Simulation summary

We ran HSE06 on an O-site vacancy near the SiO2 (nitrided)/SiC (4H, polar faces) interface (interface 1: nitrided SiO2/4H-SiC(0001), Si face, depth into amorphous SiO2: 5.5 Å, site coordination: 2 Si) (remark: one site in one model; not converged with the cell's size; this method missed its lab check) and found that its +2/0 CTL referenced to the 4H-SiC VBM is 0.23 eV, its EC − E(+2/0) for 4H-SiC is 2.91 eV, its +2/0 CTL referenced to the VBM of amorphous SiO2 is 2.74 eV and its depth of the (+2/0) defect level below the conduction band edge of amorphous SiO2 is 4.74 eV.